| compound | space group | system | functional | result | lab value |
|---|---|---|---|---|---|
| CdAl4P4Se | R3m | - | r2SCAN | wavenumber of the most intense infrared band 429 1/cm; intensity of the strongest IR band 2771 km/mol; IR intensity summed over all modes 4508 km/mol; highest LO frequency of the IR-active modes 480 1/cm | - |
| tetragonal ordered Sr0.75Ca0.25Se | P4/mmm | mobile electrons | r2SCAN + SOC | maximum PF/τ at 300 K 10 ×10¹⁰ W/(m K² s); maximum PF/τ at 600 K 28 ×10¹⁰ W/(m K² s); maximum PF/τ at 900 K 49 ×10¹⁰ W/(m K² s) | - |
| orthorhombic K2SrIn7 | Cmcm | K 2p level, reference: potassium, in space group 229 | r2SCAN | binding energy relative to the Fermi level 293.41 eV; core-level shift -1.19 eV; core-level shift in the initial-state approximation -1.12 eV; final-state relaxation component of ΔBE -0.07 eV | - |
| tetragonal ordered In0.75Al0.25Sb | I-42m | - | r2SCAN+rVV10 | indium phonon band centre 115 1/cm; aluminum phonon band centre 271 1/cm; antimony phonon band centre 122 1/cm | - |
| orthorhombic LaAlO3 | Imma | 300 K | r2SCAN | frequency at which the normalised accumulated lattice thermal conductivity for 100 nm crystallites reaches 50% 234 1/cm; frequency at which the normalised accumulated lattice thermal conductivity for 100 nm crystallites reaches 90% 476 1/cm | - |
| monoclinic Na2TcBr6 | P21/c | - | r2SCAN+rVV10 | specific heat at constant volume at 298 K 0.348 J/(g K) | - |
| monoclinic CaP2N4 | Cc | 300 K | r2SCAN | κph ∥ a 6.5 W/(m·K); lattice thermal conductivity κl in the b direction 5.3 W/(m·K); c-axis lattice thermal conductivity 8.7 W/(m·K) | - |
| monoclinic Hg2WO4 | C2/c | 300 K | r2SCAN+rVV10 | frequency at which the normalised accumulated lattice thermal conductivity for 100 nm crystallites reaches 50% 39 1/cm; frequency at which the normalised accumulated lattice thermal conductivity for 100 nm crystallites reaches 90% 296 1/cm | - |
| orthorhombic (H3O)NO3 | Pna21 | - | r2SCAN+rVV10 | vibrational free energy F_vib at T = 50 K 180 meV/atom; vibrational free energy F_vib at T = 100 K 178 meV/atom; vibrational free energy F_vib at T = 200 K 171 meV/atom; vibrational free energy F_vib at T = 298 K 159 meV/atom; vibrational free energy F_vib at T = 600 K 102 meV/atom; vibrational free energy F_vib at T = 1000 K -14 meV/atom | - |
| tetragonal Zr2Ni2InSb | I-42d | mobile electrons | HSE06 + SOC | thermoelectric power at 900 K and a carrier density of 1e+18 cm⁻³ -205 μV K⁻¹; thermoelectric power at 900 K and a carrier density of 1e+19 cm⁻³ -304 μV K⁻¹; thermoelectric power at 900 K and a carrier density of 1e+20 cm⁻³ -270 μV K⁻¹; thermoelectric power at 900 K and a carrier density of 1e+21 cm⁻³ -104 μV K⁻¹ | - |
| tetragonal Ir2ZrIn | I4/mmm | - | r2SCAN | plasma energy ħω_p along a 2.2 eV; c-axis plasma frequency 8.5 eV | - |
| monoclinic Al2O3 | C2/m | 300 K | r2SCAN | lattice contribution to the thermal conductivity 29 W/(m·K); isotope-pure lattice thermal conductivity (LTC) 29 W/(m·K); lattice thermal conductivity including grain-boundary scattering (100 nm grains) 14 W/(m·K); lattice heat diffusivity 10 mm²/s; CV 2.86 MJ/(m³ K); anharmonic phonon line width in % of frequency (heat-capacity-weighted average) 0.67 | Al2O3 (phase not stated): thermal conductivity 36 W/(m K) (listed as alumina) |
| monoclinic La2Be2O5 | C2/c | - | r2SCAN | phonon cut-off frequency ν_max 909 1/cm; highest Γ-point LO phonon wavenumber 909 1/cm; average phonon frequency 407 1/cm; ΘD from the first moment of the phonon DOS 781 K; largest phonon DOS gap 0 1/cm; zero-point vibrational energy 75.8 meV/atom | - |
| cubic LaRhSi | P213 | - | r2SCAN | electron–phonon coupling constant λ 0.32; relative contribution of the three lowest phonon branches to λ 21 %; superconducting critical temperature Tc 0.00 K; Tc (anisotropic) 0.00 K; phonon-enhanced Sommerfeld coefficient 2.7 mJ/(K² mol of formula units); total DOS at the Fermi level (both spins) 0.29 per eV per atom | superconducting temperature 4.35 K (cubic) |
| InSe | Pmmn | - | r2SCAN+rVV10 | average on-site force constant of In 88 N/m; average on-site force constant of Se 99 N/m | - |
| monoclinic ScOF | P21/c | valence-band holes | r2SCAN + SOC | thermoelectric power at 300 K and a carrier density of 1e+18 cm⁻³ 769 μV K⁻¹; thermoelectric power at 300 K and a carrier density of 1e+19 cm⁻³ 571 μV K⁻¹; thermoelectric power at 300 K and a carrier density of 1e+20 cm⁻³ 373 μV K⁻¹; thermoelectric power at 300 K and a carrier density of 1e+21 cm⁻³ 179 μV K⁻¹ | - |